We ran DFT (LDA) on a bilayer of α-In2Se3-type In2S3 (fourfold side down) on α-In2Se3-type In2S3 (fourfold side up) sliding from AcBbA BcCaB to AcBbA CaAbC stacking (at +2% biaxial strain, sites lettered from the bottom, anions in capitals) (remark: not checked against measurements) and found that its single-layer 2D elastic constant C11 is 74.3 N/m and its single-layer 2D elastic constant C12 is 27.4 N/m.